HSE06 + one-dimensional multiphonon theory gives oxygen at an interstitial site (O(i)) in wurtzite aluminium nitride (μ_tot(q = 0) = 0 μB, μ_tot(q = -1) = 1 μB) (remark: one charge is never the lowest (negative U); the carrier changes its orbital on the way; one vibration describes it poorly; other routes probably dominate; such values missed their lab check badly, and real capture can be far faster) a direct multiphonon capture cross-section at 300 K (hole capture at charge -1) of 2e-18 cm², a direct multiphonon capture cross-section at 150 K (hole capture at charge -1) of 2.1e-18 cm², a direct multiphonon capture cross-section at 450 K (hole capture at charge -1) of 3.3e-18 cm², a direct multiphonon capture coefficient at 300 K (hole capture at charge -1) of 1.9e-11 cm³/s and an activation energy of the capture cross-section near 300 K (hole capture at charge -1) of 0.02 eV. r2SCAN on r2SCAN+rVV10 geometries gives the reaction Ge-Se + H2S → Ge-SH + H-Se of one molecule with one Ge-Se bond in GeSe2 in the amorphous state (for the bond with the lowest-energy transition state found) (remark: barely checked against measurements; a learned potential made the glass; probably about 0.2 eV too low, to judge by coupled cluster on molecules; the attacked bond doesn't fully break) an activation barrier (from the molecule's lowest state beside the bond) of 0.50 eV.